First-principles data

With r2SCAN molecular dynamics, we obtain for one impact of a neutral 25 eV He atom on m-HfO2(-111) fluorinated to 18.3 F atoms/nm² (incident along the normal, aimed at a point 0.1 Å from the highest Hf atom, on a line that passes 0.54 Å from F 1.8 Å above the top and 0.10 Å from Hf at the top, slab at 0 K) (remark: not checked against measurements; one trajectory, not a mean) a residual broken-bond count in the slab of 0.00.

With DFT-r2SCAN, we obtain for a Ga atom (neighbours O at 1.88, 1.95, 1.97 and 2.05 Å; nearest metal Zn at 2.76 Å; 2.64 Å from the defect) with the most spin in its sphere at an O vacancy holding one H (charge 0; as H on metal; the missing O was bonded to 2 Ga and 1 Zn; nearest metals Zn at 1.6 Å, Ga at 2.0 Å, Ga at 2.6 Å, Ga at 3.2 Å and Zn at 3.2 Å) in amorphous Ga-Zn oxide (Ga:Zn = 1:2) (remark: a learned potential made the glass; it may ionize in a larger cell; this form is never the stable one in HSE06) a s-projected atomic spin population (PAW sphere) of 0.089 electrons, an atomic p spin population (PAW sphere) of 0.079 electrons and a d-orbital spin population in the atom's PAW sphere of 0.016 electrons.